Computed values

amorphous In-Ga oxide (In:Ga = 3:1), O atom (bonded to 4 In; 3.72 Å from the defect) at interstitial H (charge +1; as a hydroxyl; nearest metals In at 2.4 Å, In at 2.6 Å, Ga at 2.8 Å, In at 2.8 Å and In at 3.0 Å) / DFT (r2SCAN) (remark: not checked against measurements; a learned potential made the glass; includes a lasting rearrangement of the glass; without the cell's charged background, about 0.2 eV higher per unit of positive charge; with the core hole its sign may differ) / O 1s XPS binding energy shift (initial-state approximation) referenced to the mean of all O sites in the defect-free film 0.57 eV / initial-state O 1s core-level binding energy shift relative to the same atom in the defect-free structure 0.11 eV
amorphous Ga-Zn mixed oxide with a molar Ga-to-Zn ratio of 1:1, O atom (bonded to 3 Zn; 3.25 Å from the defect) at an O vacancy holding one H (charge -1; as H on metal; the missing O was bonded to 1 Ga and 2 Zn; nearest metals Ga at 1.7 Å, Zn at 2.0 Å, Zn at 2.3 Å, Zn at 2.8 Å and Ga at 3.6 Å) / DFT (r2SCAN) (remark: not checked against measurements; a learned potential made the glass; it may ionize in a larger cell; metals trap two of the electrons; without the cell's charged background, about 0.2 eV higher per unit of positive charge; with the core hole its sign may differ) / O 1s XPS binding energy shift (initial-state approximation) referenced to the mean of all O sites in the defect-free film -0.30 eV / initial-state O 1s core-level binding energy shift relative to the same atom in the defect-free structure 0.50 eV
amorphous In-Ga oxide (In:Ga = 1:2), O atom (bonded to 2 In and 1 Ga; 3.69 Å from the defect) at an O vacancy holding one H (charge +1; as H on metal; the missing O was bonded to 2 In and 1 Ga; nearest metals Ga at 1.7 Å, In at 2.1 Å, In at 2.3 Å, Ga at 3.4 Å and Ga at 3.5 Å) / DFT (r2SCAN) (remark: not checked against measurements; a learned potential made the glass; without the cell's charged background, about 0.2 eV higher per unit of positive charge; with the core hole its sign may differ) / O 1s XPS binding energy shift (initial-state approximation) referenced to the mean of all O sites in the defect-free film -0.56 eV / initial-state O 1s core-level binding energy shift relative to the same atom in the defect-free structure 0.08 eV
amorphous In-Ga-Zn oxide (In:Ga:Zn = 3:1:2), O atom (bonded to 3 In and 1 Zn; 2.86 Å from the defect) at interstitial H (charge -1; as H on metal; nearest metals In at 1.8 Å, Zn at 2.0 Å, Ga at 2.7 Å, In at 2.8 Å and Zn at 2.9 Å) / DFT (r2SCAN) (remark: not checked against measurements; a learned potential made the glass; usually not the lowest form at this charge; includes a lasting rearrangement of the glass; without the cell's charged background, about 0.2 eV higher per unit of positive charge; with the core hole its sign may differ) / O 1s XPS binding energy shift (initial-state approximation) referenced to the mean of all O sites in the defect-free film 0.07 eV / initial-state O 1s core-level binding energy shift relative to the same atom in the defect-free structure 0.07 eV